Formula; Symmetry; Case; Theory; Volume [Å³/atom]
SrSc2Si2; P4mm; -; GGA-PBE; 32
PbSn4S5; I4/mmm; +0.8% biaxial strain in the (001) plane; GGA-PBEsol; 24
ordered Hg0.5Zn0.5S; P3m1, no. 156; uniaxial [11-20] strain of +1%; GGA-PBE; 24
Li-Au-Al-Pb compound Li4Au2AlPb; R3m, no. 160; -; PET-OMAD-S (machine-learned potential); 16
ordered K0.5Li0.5NbO3; R3, no. 146; -; GGA-PBE; 13
CrCoSi6P6; P21, no. 4; -; GGA-PBE; 16
chromium gallium boride Cr3GaB4; Pmmm, no. 47; +2.4% equibiaxial strain in (001); SevenNet-l3i5 (machine-learned potential); 9
ordered InGa0.5Al0.5O3; R3, no. 146; -; PBE+D3; 11